DFT results

first transition state in the aqueous cleavage of the In-O bond of In(OH)2(H2O)-OGa(OH)2(H2O) (a cluster model of an oxide of In, Ga, Zn or Sn, such as IGZO or ITO) by H3PO4, 3 further explicit waters, etchant at 1 mol/L, a path on which the metal first binds the new group; at this point: In-O forms by ωB97M-V/SMD//B3LYP-D4 => Wiberg index of the developing In···O bond 0.19
first intermediate in the aqueous cleavage of the In-O bond of In(OH)2(H2O)-OSn(OH)3 (a cluster model of an oxide of In, Ga, Zn or Sn, such as IGZO or ITO) by oxalic acid, 3 further explicit waters, etchant at 1 mol/L, a path on which the metal first binds the new group; at this point: with the bond whole and a new group other than water on the metal by ωB97M-V/SMD//B3LYP-D4 => Wiberg bond order between the central In and the leaving O 0.35
the fourth transition state in the aqueous cleavage of the In-O bond of InF2(H2O)-OIn(OH)2(H2O) (a cluster model of In2O3) by HF2⁻, 3 further explicit waters, etchant at 1 mol/L, a path on which the metal first binds the new group; at this point: In-O breaks by ωB97M-V/SMD//B3LYP-D4 => Wiberg bond order between the central In and the leaving O 0.07, IAO-derived charge of the indium center 1.65 e, leaving O atom charge (IAO) -0.73 e
third transition state in the aqueous cleavage of the In-O bond of In(OH)2(H2O)-OSi(OH)3 (a cluster model of a silicate of In) by H2O2 (keeping its O-O bond), 3 further explicit waters, etchant at 1 mol/L, a path on which the metal first binds the new group; at this point: 2 H transfers by ωB97M-V/SMD//B3LYP-D4 => Wiberg bond order between the central In and the leaving O 0.34, IAO-derived charge of the indium center 1.57 e, leaving O atom charge (IAO) -0.99 e
the first transition state in the aqueous cleavage of the In-O bond of In(OH)2(H2O)-OIn(OH)2(H2O) (a cluster model of In2O3) by HO2⁻ (keeping its O-O bond), 3 further explicit waters, etchant at 1 mol/L, a path on which the metal first binds the new group; at this point: In-O forms by ωB97M-V/SMD//B3LYP-D4 => Wiberg bond order between the central In and the leaving O 0.37, IAO-derived charge of the indium center 1.55 e, leaving O atom charge (IAO) -0.90 e, Wiberg index of the developing In···O bond 0.07